compound, case, method, remark, result
transition structure for formation of TaHCl4 and GeH3Cl via gas-phase ligand exchange of TaCl5 with GeH4, singlet path, ωB97X-D3(BJ), -, r_Ge–Cl (forming bond) 2.46 Å; Mayer bond order between the bond-forming Ge and Cl atoms 0.50
heterostructure of SiO2 on 4H-SiC with (11-20) substrate orientation, O atom (bonded to 1 C at 1.48 Å and 1 Si at 1.70 Å with an angle of 119°; 2.6 Å from the defect's centre; 0.9 Å into the amorphous SiO2 from the interface) at an O vacancy (charge 0; 3.1 Å into the amorphous SiO2 from the interface) in a stack, hybrid DFT (HSE06), one small model of the interface, ground-state intrinsic atomic orbital charge q_IAO of O -0.65 e